Calculations on a (110)-oriented Fe5CoPt4 surface [Pmmm, No. 47] (8.6 Å film) with HSE06 hybrid DFT (remark: doubtful: the run may have ended in a false, metastable or unconverged electronic or spin state) yield a magnetization M of 1.96 Bohr magnetons per atom.
Calculations on WTi2O6 [P-31m] with HSEsol yield a magnetization M of 0.22 Bohr magnetons per atom.
With r2SCAN+D3(BJ), we obtain for V2Mo2S4Te3Se [Pm, No. 6] a magnetization M of 0.15 Bohr magnetons per atom.
With r2SCAN meta-GGA, we obtain for FeSn [Cmmm] a magnetization M of 1.13 Bohr magnetons per atom.
Calculations on a (110)-oriented Fe5Ir4 surface [I4/mmm, No. 139] (11.0 Å film) with r2SCAN meta-GGA yield a magnetization M of 1.71 Bohr magnetons per atom.
Calculations on a nanosheet of AgCoCl3 [Cmc21, No. 36] (2 layers) with rVV10 (remark: not the ground state) yield a magnetization M of 0.60 Bohr magnetons per atom.
Calculations on a (0001)-oriented CoNi2 surface [P-3m1, No. 164] (12.0 Å film) with DFT (PBEsol) yield a magnetization M of 1.03 Bohr magnetons per atom.
Calculations on a (010)-oriented Cu3O2F2 surface [P21/c, No. 14] (9.0 Å film) with DFT (PBEsol) (remark: doubtful: the cell isn't fully relaxed) yield a magnetization M of 0.14 Bohr magnetons per atom.
With TASK, we obtain for AlVO3 [C2/m] a magnetization M of 0.40 Bohr magnetons per atom.
Calculations on IrCo [P-3m1, No. 164] with HISS yield a magnetization M of 1.13 Bohr magnetons per atom.
Calculations on CaMnAsH [P4/nmm, No. 129] with mBEEF yield a magnetization M of 0.57 Bohr magnetons per atom.
With r2SCAN meta-GGA, we obtain for a (100)-oriented LaCo2AsN surface [Cmcm, No. 63] (3.7 Å film) a magnetization M of 0.49 Bohr magnetons per atom.
With HSE06 hybrid DFT, we obtain for a (110)-oriented Fe2Co3Pt5 surface [P4/mmm, No. 123] (3.8 Å film) (remark: doubtful: the cells may be in different spin or electronic states, so their differences needn't come from the stated change) a magnetization M of 1.58 Bohr magnetons per atom.
Calculations on a (110)-oriented Hf3ZrFe4 surface [P4/mmm, No. 123] (4.4 Å film) with HSE06 hybrid DFT yield a magnetization M of 0.63 Bohr magnetons per atom.
Calculations on a (110)-oriented Mn2CoZn surface [P4mm, No. 99] (8.0 Å film) with HSE06 hybrid DFT yield a magnetization M of 2.30 Bohr magnetons per atom.
Calculations on a (110)-oriented HfCoNiGa surface [F-43m, No. 216] (4.2 Å film) with DFT (PBEsol) yield a magnetization M of 0.00 Bohr magnetons per atom.
With HSE06 hybrid DFT, we obtain for a (110)-oriented Fe6PtPdNi2 surface [P4mm, No. 99] (7.5 Å film) a magnetization M of 2.12 Bohr magnetons per atom.
With r2SCAN+rVV10, we obtain for a nanosheet of CrClBr2 [C2/m, No. 12] (1 layer) a magnetization M of 0.75 Bohr magnetons per atom.
With EV93, we obtain for a (001) film of Ba2CuP2O8 (about 13 Å thick) (remark: not the ground state) a magnetization M of 0.08 Bohr magnetons per atom.
With DFT (PBEsol), we obtain for a (100)-oriented CeTiGe surface [P4/nmm, No. 129] (6.0 Å film) a magnetization M of 0.36 Bohr magnetons per atom.
Calculations on CuSiF6 [P-1] with B3PW91 yield a magnetization M of 0.12 Bohr magnetons per atom.
Calculations on TiNbCo2Pt2Al2 [C222, No. 21] with AM05+SOC yield a magnetization M of 0.13 Bohr magnetons per atom.
Calculations on a nanosheet of CdMn2Br6 [P-31m, No. 162] (1 layer) with BEEF-vdW yield a magnetization M of 1.11 Bohr magnetons per atom.
Calculations on a (010)-oriented Fe5Ir surface [Cmmm, No. 65] (13.0 Å film) with r2SCAN meta-GGA yield a magnetization M of 2.58 Bohr magnetons per atom.